Computed values

Al(N(CH3)2)3Cl(ads) on aluminum-terminated γ-TiAl(110)
functional: rev-vdW-DF2
shortest bond from adsorbate Al to surface Al: 3.09 Å
shortest bond from adsorbate N to surface Al: 2.05 Å
longest Al-N bond length within the adsorbate: 2.01 Å
longest C-N bond length within the adsorbate: 1.50 Å
Al-Cl bond length within the adsorbate: 2.18 Å